DFT results

Crystal	System	Theory	Remark	Result
vapor-phase N2H4 addition to MoO2I2 producing MoO(NH2NH)(OH)I2	-	transition-state theory with Eckart tunneling on PW6B95-D3(BJ)//ωB97X-D3(BJ)	not checked against measurements; may be far slower at low pressure	log10 of the rate constant in cm³ molecule⁻¹ s⁻¹ (100 °C, high-pressure limit) -22.0; log10 of the rate constant in cm³ molecule⁻¹ s⁻¹ (200 °C, high-pressure limit) -20.7; log10 of the rate constant in cm³ molecule⁻¹ s⁻¹ (300 °C, high-pressure limit) -19.7; log10 of the rate constant in cm³ molecule⁻¹ s⁻¹ (400 °C, high-pressure limit) -19.0
the gas-phase protolysis InCl3 + HI → InCl2I + HCl	-	transition-state theory with Eckart tunneling on PW6B95-D3(BJ)//ωB97X-D3(BJ)	the same calculation in ωB97M-V missed its lab check on rates; overstated, as the saddle lies below the reactants	log10 of the rate constant in cm³ molecule⁻¹ s⁻¹ (100 °C, high-pressure limit) -11.1; log10 of the rate constant in cm³ molecule⁻¹ s⁻¹ (200 °C, high-pressure limit) -11.5; log10 of the rate constant in cm³ molecule⁻¹ s⁻¹ (300 °C, high-pressure limit) -11.7; log10 of the rate constant in cm³ molecule⁻¹ s⁻¹ (400 °C, high-pressure limit) -11.9
silyl-transfer reaction Rh(CH2CHCH2)(CO)2 + SiH4 → Rh(SiH3)(CO)2 + CH3CHCH2 in the gas phase	-	transition-state theory with Eckart tunneling on r2SCAN-D4//ωB97X-D3(BJ)	not checked against measurements	log10 of the rate constant in cm³ molecule⁻¹ s⁻¹ (100 °C, high-pressure limit) -18.8; log10 of the rate constant in cm³ molecule⁻¹ s⁻¹ (200 °C, high-pressure limit) -17.6; log10 of the rate constant in cm³ molecule⁻¹ s⁻¹ (300 °C, high-pressure limit) -16.8; log10 of the rate constant in cm³ molecule⁻¹ s⁻¹ (400 °C, high-pressure limit) -16.2
the gas-phase reaction Mo(MeCp)(CO)(NO) + Si(NH2)4 → MoH(NHSi(NH2)3)(MeCp)(CO)(NO)	second reactant: a molecular model of an amino group; surface modeled: silicon nitride	transition-state theory with Eckart tunneling on r2SCAN-D4//ωB97X-D3(BJ)	not checked against measurements; the pair may be trapped as a complex	log10 of the rate constant in cm³ molecule⁻¹ s⁻¹ (100 °C, high-pressure limit) -11.5; log10 of the rate constant in cm³ molecule⁻¹ s⁻¹ (200 °C, high-pressure limit) -12.3; log10 of the rate constant in cm³ molecule⁻¹ s⁻¹ (300 °C, high-pressure limit) -12.8; log10 of the rate constant in cm³ molecule⁻¹ s⁻¹ (400 °C, high-pressure limit) -13.1
gas-phase reaction MoCl5 + Si(OCH3)(OSiH3)3 → Mo(OSi(OSiH3)3)Cl4 + CH3Cl	second reactant: a molecular model of a methoxy group; surface modeled: silica	transition-state theory with Eckart tunneling on PBE0-D3(BJ)//ωB97X-D3(BJ)	not checked against measurements	log10 of the rate constant in cm³ molecule⁻¹ s⁻¹ (100 °C, high-pressure limit) -39.2; log10 of the rate constant in cm³ molecule⁻¹ s⁻¹ (200 °C, high-pressure limit) -34.5; log10 of the rate constant in cm³ molecule⁻¹ s⁻¹ (300 °C, high-pressure limit) -31.4; log10 of the rate constant in cm³ molecule⁻¹ s⁻¹ (400 °C, high-pressure limit) -29.1
gas-phase proton-transfer reaction AlH(CH3)2 + N2H4 → AlH(NH2NH)(CH3) + CH4	-	transition-state theory with Eckart tunneling on CCSD(T)//ωB97X-D3(BJ)	the same calculation in ωB97M-V missed its lab check on rates	log10 of the rate constant in cm³ molecule⁻¹ s⁻¹ (100 °C, high-pressure limit) -17.0; log10 of the rate constant in cm³ molecule⁻¹ s⁻¹ (200 °C, high-pressure limit) -16.5; log10 of the rate constant in cm³ molecule⁻¹ s⁻¹ (300 °C, high-pressure limit) -16.0; log10 of the rate constant in cm³ molecule⁻¹ s⁻¹ (400 °C, high-pressure limit) -15.7
the gas-phase addition VOCl3 + BH3 → VH(BH2O)Cl3	-	transition-state theory with Eckart tunneling on CCSD(T)//ωB97X-D3(BJ)	not checked against measurements; one step's saddle wasn't found in DFT; overstated, as the saddle lies below the reactants; may be far slower at low pressure; its basis overbinds saddles with such heavy atoms, so the barrier is probably too low	log10 of the rate constant in cm³ molecule⁻¹ s⁻¹ (100 °C, high-pressure limit) -14.5; log10 of the rate constant in cm³ molecule⁻¹ s⁻¹ (200 °C, high-pressure limit) -14.2; log10 of the rate constant in cm³ molecule⁻¹ s⁻¹ (300 °C, high-pressure limit) -14.0; log10 of the rate constant in cm³ molecule⁻¹ s⁻¹ (400 °C, high-pressure limit) -13.9
gas-phase ligand exchange Pt(CH3)3Cp + BH3 → PtH(CH3)2Cp + BH2CH3	-	transition-state theory with Eckart tunneling on ωB97M-V//ωB97X-D3(BJ)	not checked against measurements	log10 of the rate constant in cm³ molecule⁻¹ s⁻¹ (100 °C, high-pressure limit) -24.0; log10 of the rate constant in cm³ molecule⁻¹ s⁻¹ (200 °C, high-pressure limit) -21.9; log10 of the rate constant in cm³ molecule⁻¹ s⁻¹ (300 °C, high-pressure limit) -20.5; log10 of the rate constant in cm³ molecule⁻¹ s⁻¹ (400 °C, high-pressure limit) -19.6
gas-phase reaction of IrH(CO)3 with HCl giving the oxidative-addition product IrH2Cl(CO)3	-	transition-state theory with Eckart tunneling on PW6B95-D3(BJ)//ωB97X-D3(BJ)	the same calculation in ωB97M-V missed its lab check on rates; may be far slower at low pressure	log10 of the rate constant in cm³ molecule⁻¹ s⁻¹ (100 °C, high-pressure limit) -19.9; log10 of the rate constant in cm³ molecule⁻¹ s⁻¹ (200 °C, high-pressure limit) -18.5; log10 of the rate constant in cm³ molecule⁻¹ s⁻¹ (300 °C, high-pressure limit) -17.5; log10 of the rate constant in cm³ molecule⁻¹ s⁻¹ (400 °C, high-pressure limit) -16.8
the gas-phase protolysis Al(C2H5)3 + HI → Al(C2H5)2I + C2H6	-	transition-state theory with Eckart tunneling on CCSD(T)//ωB97X-D3(BJ)	the same calculation in ωB97M-V missed its lab check on rates; overstated, as the saddle lies below the reactants; its basis overbinds saddles with such heavy atoms, so the barrier is probably too low	log10 of the rate constant in cm³ molecule⁻¹ s⁻¹ (100 °C, high-pressure limit) -13.3; log10 of the rate constant in cm³ molecule⁻¹ s⁻¹ (200 °C, high-pressure limit) -13.3; log10 of the rate constant in cm³ molecule⁻¹ s⁻¹ (300 °C, high-pressure limit) -13.3; log10 of the rate constant in cm³ molecule⁻¹ s⁻¹ (400 °C, high-pressure limit) -13.3
the gas-phase reaction SiCl3(CH2CH2CH3) + cyclo[OSiH2OSiH2OSiH2] → SiCl2(CH2CH2CH3)(OSiH2OSiH2OSiH2Cl)	second reactant: a molecular model of a siloxane ring of three Si; surface modeled: silica	transition-state theory with Eckart tunneling on ωB97M-V//ωB97X-D3(BJ)	not checked against measurements; part of the path wasn't followed, so the barrier may be higher	log10 of the rate constant in cm³ molecule⁻¹ s⁻¹ (100 °C, high-pressure limit) -31.8; log10 of the rate constant in cm³ molecule⁻¹ s⁻¹ (200 °C, high-pressure limit) -28.4; log10 of the rate constant in cm³ molecule⁻¹ s⁻¹ (300 °C, high-pressure limit) -26.1; log10 of the rate constant in cm³ molecule⁻¹ s⁻¹ (400 °C, high-pressure limit) -24.5
gas-phase reaction CoCp2 + SiH(NH2)3 → CoHCp + Si(NH2)3(cyclo[CHCHCHCHCH])	second reactant: a molecular model of a hydride on nitride; surface modeled: silicon nitride	transition-state theory with Eckart tunneling on ωB97M-V//ωB97X-D3(BJ)	not checked against measurements; another of the model's groups binds in the highest saddle, which may lie too low; needs a change of spin, so may be far slower	log10 of the rate constant in cm³ molecule⁻¹ s⁻¹ (100 °C, quartet path, high-pressure limit) -29.0; log10 of the rate constant in cm³ molecule⁻¹ s⁻¹ (200 °C, quartet path, high-pressure limit) -26.2; log10 of the rate constant in cm³ molecule⁻¹ s⁻¹ (300 °C, quartet path, high-pressure limit) -24.3; log10 of the rate constant in cm³ molecule⁻¹ s⁻¹ (400 °C, quartet path, high-pressure limit) -23.0
the gas-phase abstraction Ir(EtCp)(chd) + OH → Ir(cyclo[C(CH2CH2)CHCHCHCH])(chd) + H2O	chd: 1,3-cyclohexadiene	transition-state theory with Eckart tunneling on PW6B95-D3(BJ)//ωB97X-D3(BJ)	not checked against measurements	log10 of the rate constant in cm³ molecule⁻¹ s⁻¹ (100 °C, high-pressure limit) -11.8; log10 of the rate constant in cm³ molecule⁻¹ s⁻¹ (200 °C, high-pressure limit) -12.1; log10 of the rate constant in cm³ molecule⁻¹ s⁻¹ (300 °C, high-pressure limit) -12.3; log10 of the rate constant in cm³ molecule⁻¹ s⁻¹ (400 °C, high-pressure limit) -12.4
the gas-phase ligand exchange TiF4 + SiH3N(CH3)2 → Ti(N(CH3)2)F3 + SiH3F	-	transition-state theory with Eckart tunneling on ωB97M-V//ωB97X-D3(BJ)	not checked against measurements; overstated, as the saddle lies below the reactants	log10 of the rate constant in cm³ molecule⁻¹ s⁻¹ (100 °C, high-pressure limit) -16.0; log10 of the rate constant in cm³ molecule⁻¹ s⁻¹ (200 °C, high-pressure limit) -15.8; log10 of the rate constant in cm³ molecule⁻¹ s⁻¹ (300 °C, high-pressure limit) -15.7; log10 of the rate constant in cm³ molecule⁻¹ s⁻¹ (400 °C, high-pressure limit) -15.5
gas-phase reaction HfCpCl3 + Si(OCH3)(OSiH3)3 → Hf(CH3O)Cl3 + Si(OSiH3)3(cyclo[CHCHCHCHCH])	second reactant: a molecular model of a methoxy group; surface modeled: silica	transition-state theory with Eckart tunneling on PBE0-D3(BJ)//ωB97X-D3(BJ)	not checked against measurements; another of the model's groups binds in the highest saddle, which may lie too low	log10 of the rate constant in cm³ molecule⁻¹ s⁻¹ (100 °C, high-pressure limit) -41.0; log10 of the rate constant in cm³ molecule⁻¹ s⁻¹ (200 °C, high-pressure limit) -36.3; log10 of the rate constant in cm³ molecule⁻¹ s⁻¹ (300 °C, high-pressure limit) -33.1; log10 of the rate constant in cm³ molecule⁻¹ s⁻¹ (400 °C, high-pressure limit) -30.8
the gas-phase reaction MoOCl4 + Si(OH)2(OSiH3)2 → MoO(OSi(OH)(OSiH3)2)Cl3 + HCl	second reactant: a molecular model of a geminal silanol; surface modeled: silica	transition-state theory with Eckart tunneling on PW6B95-D3(BJ)//ωB97X-D3(BJ)	not checked against measurements	log10 of the rate constant in cm³ molecule⁻¹ s⁻¹ (100 °C, high-pressure limit) -17.3; log10 of the rate constant in cm³ molecule⁻¹ s⁻¹ (200 °C, high-pressure limit) -17.2; log10 of the rate constant in cm³ molecule⁻¹ s⁻¹ (300 °C, high-pressure limit) -17.1; log10 of the rate constant in cm³ molecule⁻¹ s⁻¹ (400 °C, high-pressure limit) -17.0